Simulation summary

Within ωB97M-V/SMD//B3LYP-D4, the aqueous cleavage of the Si-O bond of Si(OH)3-OH by HF2⁻ (4 further explicit waters, etchant at 1 mol/L, associative path) (remark: this method missed its lab check; in ωB97M-V/SMD it lies below a neighboring minimum, so is no barrier from that side) is found to have a Gibbs energy of the second transition state relative to the separated reactants (H transfer, 25 °C) of 28.5 kJ/mol.